First-principles data

formula, symmetry, case, functional, result
Mo6Ni7, R-3m, "+3% uniaxial strain along [1-100], other dimensions held", PET-OMAD-S (machine-learned potential), total energy per atom referenced to zero strain 12.37 meV/atom; uniaxial stress (tension positive) 10.28 GPa
PbGeTe6, P4/mmm, "+2.4% biaxial strain in the (110) plane, other dimensions held", MACE-MPA-0 (machine-learned potential), total energy per atom referenced to zero strain 10.15 meV/atom; mean biaxial stress (tension positive) 2.016 GPa